Simulation summary

## monoclinic Ca₄Ag₅Zn₂ (P2/m)
r2SCAN results
interband contribution to ε2 at 0.5 eV: 92
interband contribution to ε2 at 0.75 eV: 43
interband contribution to ε2 at 1 eV: 25
interband contribution to ε2 at 1.25 eV: 21
interband contribution to ε2 at 1.5 eV: 15
interband contribution to ε2 at 2 eV: 10

## tetragonal Ba₂PdAu₄Ge₃ (P4̄m2)
r2SCAN results
atomic volume: 22.7 Å3/atom

## Ca3PdGa3 (C2/m)
r2SCAN results
mean atoms-in-molecules (AIM) charge on Ca: 1.35 e
mean atoms-in-molecules (AIM) charge on Pd: -1.19 e
mean atoms-in-molecules (AIM) charge on Ga: -0.95 e

## monoclinic Y₃Cu₂Sn₄ (C2/m)
r2SCAN results
E_f: -0.62 eV atom⁻¹

## Ra2CdWO6 (Fm-3m)
r2SCAN results
E_f: -2.58 eV atom⁻¹

## tetragonal Hf₂NiIr₃Si₄ (P4̄m2)
r2SCAN results
bulk modulus: 215 GPa

## NiFe2I6Br2 (P-3)
r2SCAN+U+rVV10 results
number of electrons in occupied 3d states per Ni atom: 8.5
nickel 3d band centre (filled states only, valence band top at zero): -3.88 eV
number of electrons in occupied 3d states per Fe atom: 6.0
iron 3d band centre (filled states only, valence band top at zero): -5.66 eV
number of electrons in occupied 5p states per I atom: 5.4
iodine 5p band centre (filled states only, valence band top at zero): -1.83 eV

## tetragonal YSc₂Ag₃ (P4/mmm)
r2SCAN results
computed band gap: 0.00 eV

## rhombohedral Ba₃CeZrS₆ (R3̄c)
r2SCAN+rVV10 results
net magnetization: 0.00 Bohr magnetons per atom

## monoclinic K₂SrVB₅O₁₂ (P2₁)
r2SCAN results
bulk-to-shear modulus ratio: 2.16
longitudinal speed of sound: 5.42 km/s
shear sound velocity: 2.90 km/s
average sound velocity: 3.24 km/s
Debye temperature θD: 410 K
amorphous limit of the lattice thermal conductivity: 1.1 W m-1 K-1

## GeVO(PO4) (P-1)
HSE06 results
computed direct gap Eg^dir: 2.98 eV

## C10H6Br2O2S3 (P-1)
HSE06 results
computed direct gap Eg^dir: 3.49 eV
computed band gap including spin-orbit coupling: 3.47 eV

## Ta5Mn4Pd (P4/mmm)
r2SCAN results
mean atoms-in-molecules (AIM) charge on Ta: 0.78 e
mean atoms-in-molecules (AIM) charge on Mn: -0.72 e
mean atoms-in-molecules (AIM) charge on Pd: -1.02 e

## C15H10BrClO2S (P-1)
r2SCAN+rVV10 results
number of electrons in occupied 3p states per S atom: 2.7
sulfur 3p band centre (filled states only, valence band top at zero): -5.02 eV
number of electrons in occupied 4p states per Br atom: 5.0
bromine 4p band centre (filled states only, valence band top at zero): -2.47 eV
number of electrons in occupied 3p states per Cl atom: 5.1
chlorine 3p band centre (filled states only, valence band top at zero): -2.96 eV

## orthorhombic HfMn₆Co₆ (Immm)
r2SCAN results
density of states at the Fermi energy including spin-orbit interaction: 0.63 per eV per atom
spin-orbit-corrected cohesive energy E_coh: 4.17 eV atom⁻¹

## cubic Ra₂CmSbO₆ (Fm3̄m)
r2SCAN results
maximum spin moment within an atomic sphere: 6.34 μ_B